DFT results

| compound | functional | remark | result |
|---|---|---|---|
| amorphous SiO2–TiO2 (79 mol% SiO2, 21 mol% TiO2) | r2SCAN+rVV10 | a learned potential made the glass; the cells have voids; this method failed its lab check; its conductivities tend to be low | Allen–Feldman (AF) thermal conductivity at room temperature 0.889 W/m-K; Dth at room temperature 0.515 mm²/s |
| amorphous Co90P10 | r²SCAN | a learned potential made the glass | mass per unit volume 8.519 g/cm³; average atomic coordination 12.39; average bond length 2.491 angstrom; formation energy E_f 0.009 eV atom⁻¹ |
| amorphous (HfO2)0.615(BaO)0.359(Sc2O3)0.026 | r2SCAN+rVV10 | a learned potential made the glass | electronic dielectric constant 3.79; static permittivity εs 18.4 |
| amorphous As33Se67 (at.%) | r2SCAN with HSE06's shift | a learned potential made the glass; this method failed a lab check: Tauc gap, between like materials | theoretical Tauc gap 1.628 eV |